Simulation summary

A15 Cr3Ga / BEEF-vdW / spin moment of Cr 0.00 μB
pseudo-hollandite TlCr5Se8 / rVV10 / spin moment of Cr 2.68 μB